First-principles data

Ba1 Bi4 S12 Sr1 (C2/m); rev-vdW-DF2 (remark: doubtful: it includes the strain energy of another functional's geometry); ΔE_mix vs. P3̄1m BaBi₂S₆ and P3̄1m SrBi₂S₆: 3.627 meV/atom